{"formula": "F-43m BAs host with silicon incorporated at 1.56% of the boron lattice positions (5.7×10²⁰ cm⁻³)", "case": "periodic array of neutral dopants, at the undoped r2SCAN lattice, no spin-orbit coupling", "xc": "HSE06 on r2SCAN geometries", "remark": "this method missed its lab check", "electron effective mass from the plasma frequency (undoped host, rigid bands, same n) [m_0]": 0.325, "bare plasma energy for the same number of electrons in the rigid bands of the undoped host [eV]": 1.56}
{"formula": "F-43m AlP with [Se_P] = 1.5×10²¹ cm⁻³ (6.25% of P sites)", "case": "periodic array of neutral dopants, at the undoped r2SCAN lattice, no spin-orbit coupling", "xc": "r²SCAN", "remark": "the same calculation in HSE06 missed its lab check", "electron effective mass from the plasma frequency (undoped host, rigid bands, same n) [m_0]": 0.458, "bare plasma energy for the same number of electrons in the rigid bands of the undoped host [eV]": 2.14}